DFT results

| Compound | Space group | Functional | Net moment [μB/atom] |
|---|---|---|---|
| Ag3AuGa | Pnma | DFT (r2SCAN) | 0.00 |
| YMgO | Cmce | DFT (r2SCAN) | 0.00 |